Task: estimate the r²SCAN shifted to the HSE06 gap result for Na4Sn2Si3O12 [R-3c, rhombohedral].
Answer: refractive index for 589 nm light polarised normal to the c axis 1.64 and index of refraction along c at a wavelength of 589 nm 1.63

Q: What does r²SCAN shifted to the HSE06 gap give for Be5Te3Se2 [I-4m2]?
A: The refractive index for 589 nm light polarised normal to the c axis is 2.65 and the index of refraction along c at a wavelength of 589 nm is 2.66.

Q: What does r²SCAN+rVV10 shifted to the HSE06 gap give for Na2CeAcSe4 [P2/m]?
A: The refractive index along a* (λ = 589 nm) is 2.14, the refractive index along the b axis at 589 nm is 2.24 and the index of refraction along c at a wavelength of 589 nm is 2.25.

Q: What does r²SCAN+rVV10 shifted to the HSE06 gap give for RaYAgS3 [C2/m, monoclinic]?
A: The refractive index along a* (λ = 589 nm) is 2.53, the index of refraction along c at a wavelength of 589 nm is 2.58 and the refractive index along the b axis at 589 nm is 2.61.

Q: What does r²SCAN+rVV10 shifted to the HSE06 gap give for La3NTe3 [C2/m, monoclinic]?
A: The refractive index along the b axis at 589 nm is 3.23, the refractive index along c* at a wavelength of 589 nm is 3.24 and the a-axis refractive index at 589 nm is 3.36.

Q: What does r²SCAN+rVV10 shifted to the HSE06 gap give for In2Sn3Br8 [C2/m, monoclinic]?
A: The refractive index along the b axis at 589 nm is 2.47, the refractive index at 589 nm for light polarized at 33° to a is 2.62 and the refractive index at 33° from [001] at a wavelength of 589 nm is 2.72.

Q: What does r²SCAN+U shifted to the HSE06 gap give for CeNiNpO6 [P-31c, trigonal]?
A: The refractive index for 589 nm light polarised normal to the c axis is 2.42 and the index of refraction along c at a wavelength of 589 nm is 2.41.

Q: What does r²SCAN+U+rVV10 shifted to the HSE06 gap give for CrF3 [R-3, rhombohedral]?
A: The refractive index for 589 nm light polarised normal to the c axis is 1.60 and the index of refraction along c at a wavelength of 589 nm is 1.52.
Measurements on CrF3 (R-3c) find a refractive index of 1.568 (at 589 nm, in the basal plane) and a refractive index of 1.582 (at 589 nm, along c).

Task: estimate the r²SCAN shifted to the HSE06 gap + SOC result for monoclinic Pb3(PO4)2 [C2/c, monoclinic].
Answer: refractive index at 589 nm for light polarized at 32° to a 2.09, refractive index along the b axis at 589 nm 2.10 and refractive index at 20° from [001] at a wavelength of 589 nm 2.12
In experiments on Pb3(PO4)2 (C2/c), the refractive index is 1.9549 (single crystal, at 687 nm, in the basal plane).

Task: estimate the r²SCAN+U shifted to the HSE06 gap result for GdFe3(BO3)4 [P3_121, trigonal].
Answer: refractive index for 589 nm light polarised normal to the c axis 2.02 and index of refraction along c at a wavelength of 589 nm 1.93

Task: estimate the r²SCAN+rVV10 shifted to the HSE06 gap result for Cs2RbLaCl6 [C2/m].
Answer: refractive index at 589 nm for light polarized at 20° to a 1.62, refractive index along the b axis at 589 nm 1.62 and refractive index at 12° from [001] at a wavelength of 589 nm 1.63

Q: What does r²SCAN+rVV10 shifted to the HSE06 gap give for Cs2RhBr5 [I4mm]?
A: The refractive index for 589 nm light polarised normal to the c axis is 2.20 and the index of refraction along c at a wavelength of 589 nm is 1.90.

Q: What does r²SCAN shifted to the HSE06 gap + SOC give for CaBi2S2F4 [I4/mmm]?
A: The refractive index for 589 nm light polarised normal to the c axis is 4.48 and the index of refraction along c at a wavelength of 589 nm is 2.68.

Q: What does r²SCAN+rVV10 shifted to the HSE06 gap give for Ba8AgAs5 [I-4]?
A: The refractive index for 589 nm light polarised normal to the c axis is 3.79 and the index of refraction along c at a wavelength of 589 nm is 3.42.

Task: estimate the r²SCAN shifted to the HSE06 gap result for RuAsTe [P2_1/c, monoclinic].
Answer: refractive index at 54° from [001] at a wavelength of 589 nm 4.83, refractive index along the b axis at 589 nm 5.32 and refractive index at 589 nm for light polarized at 30° to a 5.08

Q: What does r²SCAN shifted to the HSE06 gap give for La2AsH3 [C2/m, monoclinic]?
A: The refractive index along the b axis at 589 nm is 3.73, the refractive index at 5° from [001] at a wavelength of 589 nm is 3.97 and the index of refraction at 589 nm approximately perpendicular to the bc-plane is 4.19.

Task: estimate the r²SCAN+rVV10 shifted to the HSE06 gap result for CdAlAsSe [R3m, rhombohedral].
Answer: refractive index for 589 nm light polarised normal to the c axis 2.99 and index of refraction along c at a wavelength of 589 nm 3.03

Task: estimate the r²SCAN+rVV10 shifted to the HSE06 gap result for Na2BeTe2 [Ibam].
Answer: a-axis refractive index at 589 nm 2.44, refractive index along the b axis at 589 nm 2.46 and index of refraction along c at a wavelength of 589 nm 2.57

Task: estimate the r²SCAN shifted to the HSE06 gap result for Ba2Ag2NiO2Se2 [I4/mmm].
Answer: refractive index for 589 nm light polarised normal to the c axis 2.56 and index of refraction along c at a wavelength of 589 nm 3.48

Task: estimate the r²SCAN shifted to the HSE06 gap + SOC result for CsPbI2Cl [P4/mmm, tetragonal].
Answer: refractive index for 589 nm light polarised normal to the c axis 2.90 and index of refraction along c at a wavelength of 589 nm 2.21

Q: What does r²SCAN+U shifted to the HSE06 gap give for La2MgMoO6 [P2_1/c, monoclinic]?
A: The refractive index at 589 nm for light polarized at 11° to a is 2.19, the refractive index along the b axis at 589 nm is 2.28 and the refractive index at 24° from [001] at a wavelength of 589 nm is 2.29.

Q: What does r²SCAN+rVV10 shifted to the HSE06 gap give for Rb2ScNpSe4 [P2/m]?
A: The refractive index n for 589 nm light polarised almost normal to the a–b plane is 2.34, the refractive index at 589 nm for light polarized at 5° to a is 3.31 and the refractive index along the b axis at 589 nm is 3.55.

Q: What does r²SCAN+U shifted to the HSE06 gap give for Ca2MnTiO6 [P21/c]?
A: The refractive index n for 589 nm light polarised almost normal to the a–b plane is 2.47, the refractive index at 589 nm for light polarized at 5° to a is 2.48 and the refractive index along the b axis at 589 nm is 2.49.

Q: What does r²SCAN+rVV10 shifted to the HSE06 gap give for K2LiLuAs2 [Ibam, orthorhombic]?
A: The a-axis refractive index at 589 nm is 2.69, the refractive index along the b axis at 589 nm is 2.60 and the index of refraction along c at a wavelength of 589 nm is 2.89.

Task: estimate the r²SCAN+rVV10 shifted to the HSE06 gap result for LiSnCl3 [R3c, rhombohedral].
Answer: refractive index for 589 nm light polarised normal to the c axis 2.04 and index of refraction along c at a wavelength of 589 nm 2.01

Q: What does r²SCAN+rVV10 shifted to the HSE06 gap give for BiGeTe3 [P-31m, trigonal]?
A: The refractive index for 589 nm light polarised normal to the c axis is 5.43 and the index of refraction along c at a wavelength of 589 nm is 4.40.

Task: estimate the r²SCAN+rVV10 shifted to the HSE06 gap result for Rb2ZnAsH [P2_1/m, monoclinic].
Answer: refractive index at 3° from [001] at a wavelength of 589 nm 2.31, index of refraction at 589 nm approximately perpendicular to the bc-plane 2.46 and refractive index along the b axis at 589 nm 3.16

Q: What does r²SCAN+rVV10 shifted to the HSE06 gap give for WMo2Te2Se4 [P3m1, trigonal]?
A: The refractive index for 589 nm light polarised normal to the c axis is 4.81 and the index of refraction along c at a wavelength of 589 nm is 3.56.

Task: estimate the r²SCAN+rVV10 shifted to the HSE06 gap result for alpha-As2Te3 [C2/m, monoclinic].
Answer: refractive index along the b axis at 589 nm 5.32, refractive index at 8° from [001] at a wavelength of 589 nm 5.71 and index of refraction at 589 nm approximately perpendicular to the bc-plane 6.50
Measurements on As2Te3 (phase not stated) find a refractive index of 3.8 (film, wavelength 1-8 um).

Q: What does r²SCAN shifted to the HSE06 gap give for TlFeNpO6 [P-31c, trigonal]?
A: The refractive index for 589 nm light polarised normal to the c axis is 2.65 and the index of refraction along c at a wavelength of 589 nm is 2.42.

Task: estimate the r²SCAN shifted to the HSE06 gap result for TlAgNpS3 [Cmcm].
Answer: a-axis refractive index at 589 nm 3.10, refractive index along the b axis at 589 nm 2.86 and index of refraction along c at a wavelength of 589 nm 3.24

Task: estimate the r²SCAN+U shifted to the HSE06 gap result for Yb2Be2NiSi2O10 [P21/c].
Answer: refractive index at 589 nm for light polarized at 8° to a 1.78, refractive index along the b axis at 589 nm 1.81 and refractive index n for 589 nm light polarised almost normal to the a–b plane 1.86